Within r2SCAN, Ta in hcp Ru at the symmetric tilt grain boundary with boundary plane (20-21) and rotation axis [1-210] (Ru substitutional site, 3.5 Å off the boundary plane, 1 solute/0.72 nm²) (remark: this method missed its lab check) is found to have an E_seg relative to a substitutional site in bulk Ru (negative if bound) of 0.00 eV.